Simulation summary

Crystal  Symmetry  Case  Functional  Remark  Result  lab value
AgSeO3  P21/m  on the lattice of AgTeO3  DFT-HSE06  -  calculated smallest direct gap 2.377 eV  -
Al<sub>2</sub>Ga<sub>3</sub>P<sub>3</sub>As<sub>2</sub>  R3m, #160  -  PET-OMAD-S (machine-learned potential)  without LO-TO splitting  highest zone-center phonon 439 cm⁻¹  -
Nb<sub>3</sub>TaAs<sub>2</sub>P<sub>2</sub>  Cm, #8  -  DFT-r2SCAN  -  volume 17 Å³ per atom  -
Au2Ni3AgIn2  C222  -  DFT-HSE06  -  calculated band gap 0.0 eV  -
Ga4PAsSb2  P3m1  -  DFT-r2SCAN  -  lowest optical phonon at the zone centre (negative if imaginary) 40.13 cm⁻¹; mean lattice thermal conductivity at 300 K 19.15 W/(m K); lattice thermal conductivity across the c axis at 300 K 21.66 W/(m K); lattice thermal conductivity along the c axis at 300 K 14.14 W/(m K); mean lattice thermal conductivity at 300 K with a single isotope of each element 19.58 W/(m K)  -
FeRhAl2  P4/mmm  -  DFT-PBEsol  -  lowest optical phonon at the zone centre (negative if imaginary) 177.8 cm⁻¹  -
nisbite (NiSb<sub>2</sub>)  -  -  WC  -  density of states within about 0.2 eV of the Fermi level 0.433 states/eV per atom  -
δ-Ga<sub>2</sub>O<sub>3</sub>  -  -  M08-HX  -  calculated smallest direct gap 8.036 eV  Ga2O3 (β, C2/m): smallest direct gap 4.9 eV (ARPES)